{"compound": "a 2-atom Nb cluster on Si(111), with one CH3 on each top Si atom", "system": "lowest form found, unreacted with the surface", "method": "HSE06+D3(BJ)//r2SCAN+rVV10", "remark": "the same calculation in r2SCAN+rVV10 missed its lab check; rests on an intact structure that is metastable against reacting with the surface", "mean adsorption energy per atom relative to free atoms (positive = exothermic) [eV]": 2.10}
{"compound": "Sn_n cluster (n = 5) on silylated α-cristobalite SiO₂(101) (OSiMe3 coverage 2.4 nm⁻², OH coverage 2.4 nm⁻²)", "system": "most stable cluster geometry obtained, surface reaction not included", "method": "r2SCAN+rVV10", "remark": "this method missed its lab check; may include a change of the surface itself", "mean adsorption energy per atom relative to free atoms (positive = exothermic) [eV]": 2.59}